single ruthenium adatom on Cu(100) whose surface layer is a quarter Sb
functional: r2SCAN+rVV10
remark: this method missed its lab check on metal adatoms; the added element's arrangement is assumed; one such structure, met by chance
adsorption energy from the free atom, once it has entered or rearranged the surface: -5.701 eV